Simulation summary

| Crystal | System | Functional | Remark | (+2/+1) charge transition level above the VBM of InP [eV] |
|---|---|---|---|---|
| P substituting for In near the interface of HfO2 with In-terminated InP(001) | 3.6 Å into the InP from interface 1, the upper cation-terminated (001) face of InP against HfO2, at a site bonded to 4 P | DFT-r2SCAN | one site in one model; one charge is only metastable; includes a wider rearrangement of the stack; its depth differs with its charge; the same calculation in HSE06 missed its lab check | 1.24 |